At the r2SCAN+rVV10 level, Ca2RhIn (Cm) shows a L* value of 75, a CIELAB a* (+ red, − green) of 1, a color parameter b* of 4 and a CIE 1976 a,b chroma of 4. According to r2SCAN+rVV10, ordered SnSe0.5S0.5 (#166) has an absorption cross section per unit volume of a small sphere in water from 400 to 700 nm of 8.1 μm²/μm³ and an absorption cross section per unit volume of a small sphere in water from 700 to 1350 nm of 2.3 μm²/μm³. At the DFT-r2SCAN level, Ba2RhO5 (#62) shows a distance between the nearest rhodium and oxygen atoms of 1.86 Å and a distance between the nearest barium and oxygen atoms of 2.69 Å. According to DFT-r2SCAN, Ca2Pt6As (#12) has a n(Pt 5d) per atom summed over filled states of 9.1, a Pt 5d-band center vs. EF (occupied states) of -3.23 eV, a n(As 4s) per atom summed over filled states of 1.6, an As 4s-band center vs. EF (occupied states) of -12.58 eV, a n(As 4p) per atom summed over filled states of 3.5 and an As 4p-band center vs. EF (occupied states) of -5.42 eV. According to DFT-r2SCAN, SrMn2Pt3 (#191) has an average Bader volume of Sr of 18.1 Å^3, an average Bader volume of Mn of 12.1 Å^3 and an average Bader volume of Pt of 23.4 Å^3. According to r2SCAN+U, BaFeCr2O8 (#12) has a K/μ of 1.88, a longitudinal sound velocity of 4.50 km s⁻¹, a transverse sound velocity of 2.51 km s⁻¹, a mean sound speed of 2.79 km s⁻¹, a characteristic Debye temperature Θ of 336 K and an amorphous limit of the lattice thermal conductivity of 0.86 W m-1 K-1. At the r2SCAN+SOC level, CsLiCd3O4 (#8) shows a VB spin splitting of 2 meV and a conduction-band spin splitting of 0.00 meV. According to DFT-r2SCAN, ScTi2Al4 (#139) (remark: metallic, and in good metals electrons carry most of the heat) has an electronic thermal conductivity from the Wiedemann–Franz law at 300 K of 25 W m-1 K-1, a K/μ of 1.46, a longitudinal sound velocity of 7.70 km s⁻¹, a transverse sound velocity of 4.61 km s⁻¹, a mean sound speed of 5.10 km s⁻¹, a characteristic Debye temperature Θ of 585 K and an amorphous limit of the lattice thermal conductivity of 1.4 W m-1 K-1. According to r2SCAN+rVV10, Fr2TeSe8 (P-1) has a formation enthalpy of -0.43 eV/atom. According to r2SCAN shifted to the HSE06 gap, CsEuZnO3 (Cmcm) has a n (E ∥ a, λ = 589 nm) of 1.90, a b-axis refractive index at 589 nm of 1.75 and a refractive index for 589 nm light polarised parallel to the c-axis of 1.82. According to DFT-r2SCAN, YRuPdGe2 (#119) has a mean Bader charge on yttrium atoms of 1.76 e, a mean Bader charge on ruthenium atoms of -0.56 e, a mean Bader charge on palladium atoms of -0.66 e and a mean Bader charge on germanium atoms of -0.27 e. At the DFT-r2SCAN level, CaTaNbO6 (P-31c) shows a distance between the nearest niobium and oxygen atoms of 1.99 Å, a distance between the nearest tantalum and oxygen atoms of 1.99 Å and a distance between the nearest calcium and oxygen atoms of 2.40 Å. According to DFT-r2SCAN, Zr2Pd3Cu (#99) has a shear modulus of elasticity of 59.7 GPa, a Young's modulus E of 159 GPa, a Poisson's ratio of 0.33, a ρ of 9.34 g/cc, a B of 157 GPa and a universal anisotropy of 0.69. According to DFT-r2SCAN, CaScZrIr2 (I-4m2) has a plasma frequency ωp of 3.77 eV, a root-mean-square Fermi velocity of 4.92 ×10⁵ m/s, a ρ0λ product of 17.6 ×10⁻¹⁶ Ω m², a smallest intraband plasma frequency of 3.02 eV, a Drude plasma energy (maximum over directions) of 4.94 eV and a resistivity–mean free path product along the best axis of 10.3 ×10⁻¹⁶ Ω m². According to r2SCAN+U, Mo2(PO4)3 (#2) has a V/N of 13.9 A^3/atom. At the DFT-r2SCAN level, Ag10In6Ga (#162) shows an optical reflectivity R at 450 nm of 76 %, an optical reflectivity R at 550 nm of 78 %, an optical reflectivity R at 633 nm of 78 % and an optical reflectivity R at 650 nm of 77 %. According to DFT-r2SCAN, Sc6CuSn2 (#189) has an average interband ε₂ between 800 and 2500 nm of 24. At the r2SCAN+U level, KMnF3 (#62) shows a CBM effective mass of 0.53 mₑ. At the DFT-r2SCAN level, Zr3NiIr2Ga3 (P-62m) shows a Zr 4d PDOS at EF (states/eV/Zr atom) of 0.39, a Ni 3d PDOS at EF (states/eV/Ni atom) of 0.29, an Ir 5d PDOS at EF (states/eV/Ir atom) of 0.35, a Ga 4s PDOS at EF (states/eV/Ga atom) of 0.013 and a Ga 4p PDOS at EF (states/eV/Ga atom) of 0.30. According to DFT-r2SCAN, Y4Ge2N (#139) has a density of states at the Fermi level of 0.70 per eV per atom. At the DFT-r2SCAN level, AgNiSe3 (C2/m) shows an incompressibility of 72 GPa. According to DFT-r2SCAN, La2YPt2AgIn3 (Amm2) has a mean Bader charge on lanthanum atoms of 1.49 e, a mean Bader charge on yttrium atoms of 1.73 e, a mean Bader charge on platinum atoms of -1.71 e, a mean Bader charge on silver atoms of -0.85 e and a mean Bader charge on indium atoms of -0.15 e. At the r2SCAN shifted to the HSE06 gap level, BaCa6O(AsO4)4 (#166) shows a static index of refraction (electronic only) of 1.75, an optical dielectric constant of 3.06, an index of refraction n for 589 nm light of 1.77, a Δn(λ → ∞) of 0.013, a birefringence at 589 nm of 0.013 and an Abbe number Vd of 48. At the r2SCAN+rVV10 level, K3SbTe3 (#198) shows an electron density-of-states effective mass of 12 mₑ, an effective density of states at the conduction band edge at 300 K of 1e+21 cm⁻³, a ΔE to next CB of 0.00 eV, a hole effective mass mp* of 5.6 mₑ, a DOS effective mass m*_DOS (holes) of 10 mₑ and an effective valence band density of states (300 K) of 8.5e+20 cm⁻³.